Calculated properties

PET-OMat-S (machine-learned potential) predicts that InSr₂Ba in I4/mmm has a formation energy of -0.23 eV per atom.
GGA-PBEsol predicts that Mg2Cd2HgTe5 in Imm2 has a formation energy of -0.50 eV per atom.